Crystal & Symmetry & Method & Remark & Energy of mixing from Ta5V and Ta5Zr in the Cmmm structure [meV/atom] \\
\hline
intermetallic Ta$_{10}$ZrV & C2/m, monoclinic & mBEEF & doubtful: it includes the strain energy of another functional's geometry & 19.96 \\